## Al3Hf [I4/mmm, #139], Hf interstitial (Hf(i)), D022 structure
r2SCAN + transition-state theory with r2SCAN vibrations results
remark: this method missed its lab check on diffusion in compounds; its lowest form is Hf on Al's site plus Al interstitial; a lower path may exist
base-10 logarithm of the point-defect diffusivity (cm²/s) at 300 °C for migration within the basal plane: -15.9

## MoSi2 [I4/mmm], Mo on Si's site paired with one Si vacancy
r2SCAN + transition-state theory with r2SCAN vibrations results
remark: this method missed its lab check on diffusion in compounds; a lower path may exist; uses lower magnetic states in which it wasn't relaxed
log10 of the defect diffusion coefficient along the c axis in cm²/s at 300 °C: -29.8